| Formula | Case | Theory | Remark | E_ads of the molecule (negative = bound) [eV] |
|---|---|---|---|---|
| Mo native oxide, modeled as a-MoO3 with 4.1 OH/nm² | MoO2Cl2 adsorbed on a full inhibitor layer of bis(dimethylamino)dimethylsilane (bound by SiMe2(NMe2)2 + H* → SiC4H12N* + C2H7N; 2.0 per nm²), less one molecule per cell,, 1.46 nm² of surface per supercell | r2SCAN+rVV10 | not checked against measurements; one patch of a glass that a learned potential made | -0.76 |
| pristine Ru(0001) | bis(ethylcyclopentadienyl)ruthenium adsorbed on a full inhibitor layer of benzoic acid (bound by PhCOOH → C7H5O2* + ½ H2; 1.9 per nm²), less one molecule per cell,, 1.57 nm² of surface per supercell | r2SCAN+rVV10 | not checked against measurements; the inhibitors move aside, over an unknown barrier | -2.53 |
| TiN (100), bare | diethylzinc adsorbed on a full inhibitor layer of aniline (bound by aniline → C6H6N* + ½ H2; 4.5 per nm²), 1.78 nm² of surface per supercell | optB88-vdW//r2SCAN+rVV10 | not checked against measurements | -0.56 |
| a-HfO2/O-Ru(C6H6)(chd·H)* with 6.7 OH nm⁻², formed via O-H* + Ru(C6H6)(chd) → O-Ru(C6H6)(chd·H)* | H2 adsorbed, 1.19 nm² of surface per supercell | ωB97M-V//r2SCAN+rVV10 | not checked against measurements; one patch of a glass that a learned potential made | -0.14 |
| pristine Cu(111) | HfCl4 adsorbed on a full inhibitor layer of thiophene (bound by thiophene → C4H3S* + ½ H2; 4.7 per nm²), less one molecule per cell,, 1.48 nm² of surface per supercell | r2SCAN+rVV10 | not checked against measurements; the inhibitors move aside, over an unknown barrier | -0.61 |
| W(110), with half a layer of O in threefold hollows (2×1) | MoOCl4 adsorbed, 1.13 nm² cell | optB88-vdW//r2SCAN+rVV10 | not checked against measurements; a structure isn't fully relaxed; includes a rearrangement of the surface | -2.37 |
| amorphous-like RuO2 layer on Ru(0001) with 3.8 surface OH per nm² (modelling Ru's native oxide) | HfCl4 adsorbed on a full inhibitor layer of pyridine (bound by pyridine → pyridine*; 1.9 per nm²), 1.57 nm² of surface per supercell | rev-vdW-DF2//r2SCAN+rVV10 | not checked against measurements; its electronic state is in doubt; one patch of a glass that a learned potential made; the reference layer relaxed to a lower form | -2.50 |
| dried amorphous SiO2 surface exposing strained Si sites (free OH density 1.4 nm⁻²) | H2 adsorbed on a full inhibitor layer of aniline (bound by aniline → C6H6N* + H*; 1.4 per nm²), 1.45 nm² of surface per supercell | HSE06-D3(BJ)//r2SCAN+rVV10 | r2SCAN+rVV10 missed its lab check on layers' densities and losses; one patch of a glass that a learned potential made; the slab has a lower form | -0.09 |
| wurtzite CoO(0001) with 5.7 bridging OH per nm² (a model of cobalt's native oxide) | (cyclopentadienyl)tris(dimethylamido)hafnium adsorbed, 1.40 nm² cell | HSE06-D3(BJ)//r2SCAN+rVV10 | not checked against measurements; includes a rearrangement of the surface | -1.70 |
| pristine Mo(110) | AlCl3 adsorbed on a full inhibitor layer of aniline (bound by aniline → C6H6N* + ½ H2; 2.6 per nm²), 1.54 nm² of surface per supercell | r2SCAN+rVV10 | not checked against measurements | -1.89 |
| hydroxylated h-La2O3(0001) with 10.0 OH nm⁻² | bis(ethylcyclopentadienyl)ruthenium adsorbed on a full inhibitor layer of aniline (bound by aniline + OH* → C6H6N* + H2O; 3.3 per nm²), 1.20 nm² of surface per supercell | HSE06-D3(BJ)//r2SCAN+rVV10 | not checked against measurements; the slab has a lower form; the surface has many forms, and lower ones may exist | -0.86 |
| a-Si3N4 with 4.3 NH2/nm² and 4.3 NH/nm² | MoCl5 adsorbed on a full inhibitor layer of phenol (bound by phenol → C6H5O* + H*; 1.7 per nm²), 1.16 nm² of surface per supercell | r2SCAN+rVV10 | not checked against measurements; one patch of a glass that a learned potential made; the slab has a lower form | -1.58 |
| bare CoSi2(111), ending in a Si-Co-Si trilayer | HfCl4 adsorbed on a full inhibitor layer of aniline (bound by aniline → C6H6N* + H*; 3.6 per nm²), less one molecule per cell,, 1.10 nm² cell | optB88-vdW//r2SCAN+rVV10 | not checked against measurements | -1.19 |
| pristine Co(0001) | MoO2Cl2 adsorbed on a full inhibitor layer of trimethoxy(propyl)silane (bound by Si(nPr)(OMe)3 → SiC6H15O3* + ½ H2; 1.4 per nm²), less one molecule per cell,, 1.47 nm² of surface per supercell | rev-vdW-DF2//r2SCAN+rVV10 | not checked against measurements | -2.34 |
| Si(100)-(2×1), with one H on each dimer atom | H2O adsorbed on a full inhibitor layer of butylphosphonic acid (bound by BuPO3H2 + H* → PC4H10O3* + H2; 5.1 per nm²), 1.18 nm² cell | ωB97M-V//r2SCAN+rVV10 | r2SCAN+rVV10 missed its lab check on layers' densities and losses | -0.44 |
| Cu2O(100) with 5.6 bridging OH per nm² (a model of copper's native oxide), carrying the product of O-H* + Ru(dmpd)2 → O-Ru(dmpd)* + Hdmpd | H2 adsorbed, 1.43 nm² of surface per supercell | optB88-vdW//r2SCAN+rVV10 | not checked against measurements; a bond of the adsorbed molecule is much longer than in the gas; the precursor's own reaction is doubtful; the reference surface relaxed to a lower form | -0.06 |
| hydroxylated rutile SnO2(110) (4.7 terminal and 4.7 bridging OH per nm²) | tricarbonyl(trimethylenemethane)ruthenium adsorbed on a full inhibitor layer of (dimethylamino)trimethylsilane (bound by SiMe3(NMe2) + H* → SiC3H9* + C2H7N; 2.3 per nm²), 1.29 nm² of surface per supercell | rev-vdW-DF2//r2SCAN+rVV10 | not checked against measurements; sensitive to the slab's thickness | -0.34 |
| a-Ta2O5/O-Mo(PhEt)(PhEt·H)* with 4.7 OH nm⁻², formed via O-H* + Mo(PhEt)2 → O-Mo(PhEt)(PhEt·H)* | H2 adsorbed, 1.27 nm² of surface per supercell | optB88-vdW//r2SCAN+rVV10 | not checked against measurements; includes a rearrangement of the surface; one patch of a glass that a learned potential made; the precursor's own reaction is doubtful; the slab has a lower form | -0.25 |
| bare cubic TaN(100), distorted | HfCl4 adsorbed on a full inhibitor layer of butylphosphonic acid (bound by BuPO3H2 → PC4H10O3* + ½ H2; 5.2 per nm²), less one molecule per cell,, 1.54 nm² of surface per supercell | rev-vdW-DF2//r2SCAN+rVV10 | not checked against measurements; its electronic state is in doubt; the adsorbed precursor has a lower state, perhaps behind a barrier; the ideal slab's distortion is peculiar to this cell; the reference layer relaxed to a lower form | -0.48 |
| pristine Pt(111) | H2 adsorbed on a full inhibitor layer of 3-hexyne (bound by hexyne → C6H9* + ½ H2; 3.0 per nm²), 1.67 nm² of surface per supercell | optB88-vdW//r2SCAN+rVV10 | r2SCAN+rVV10 missed its lab check on layers' densities and losses | -0.10 |